Calculated properties

| compound | space group | theory | theoretical electronic band gap [eV] |
|---|---|---|---|
| CrRh2O6 | #136 | DFT-HSE06 | 0.0 |
| Sr2MgPt7P3 | I-4m2 | DFT-r2SCAN | 0.0 |
| Sr4InS5 | #79 | r²SCAN+rVV10 | 0.0 |
| La3Si6N11 | #100 | DFT-HSE06 | 4.3 |
| LaBi2F11 | #72 | DFT-r2SCAN | 0.0 |
| Na3LiSb2Se6 | C2/m | DFT-HSE06 | 0.0 |
| V12ZnSn3 | Pmmm | DFT-r2SCAN | 0.0 |
| Ca3FeRhO6 | #167 | DFT-HSE06 | 2.8 |
| CsLaPo2 | #166 | DFT-HSE06 | 1.9 |
| ScCoIr | Imma | DFT-r2SCAN | 0.0 |
| SrCaHgPb | #216 | DFT-r2SCAN | 0.3 |
| In2Ti6Si2O(PO4)12 | R-3 | DFT-HSE06 | 4.5 |
| CoTeSe | #198 | DFT-HSE06 | 0.0 |
| MgGe(PO4)2 | #12 | DFT-HSE06 | 5.5 |
| Tl2UZrO6 | #225 | DFT-HSE06 | 2.1 |
| K5AgO2Te | #123 | r²SCAN+rVV10 | 1.6 |
| LaIrZnGe2 | I-4m2 | DFT-r2SCAN | 0.0 |
| C12H13NO2 | #4 | r²SCAN+rVV10 | 4.4 |
| Na5AgAs2 | #194 | DFT-HSE06 | 0.9 |
| Ta7Te12 | #12 | DFT-HSE06 | 0.0 |
| CsTl(SO4)2 | #148 | DFT-HSE06 | 4.3 |
| PdCu3Zn4 | #139 | DFT-r2SCAN | 0.0 |
| Np2OF8 | Immm | r²SCAN+rVV10 | 1.3 |
| CuPdF4 | P21/c | DFT-HSE06 | 2.7 |
| RbLiCdS2 | #119 | DFT-HSE06 | 3.1 |
| Li5(PO4)F2 | Amm2 | DFT-HSE06 | 8.3 |
| CaMnZnH6 | #194 | DFT-HSE06 | 1.6 |
| Li4CuWO6 | #5 | DFT-HSE06 | 3.4 |
| Ag3SnI2F6 | C2/m | DFT-HSE06 | 0.0 |
| lead squarate | #141 | DFT-HSE06 | 4.4 |
| C11H12O3 | #5 | DFT-HSE06 | 3.7 |
| BaIrGa | #194 | DFT-r2SCAN | 0.0 |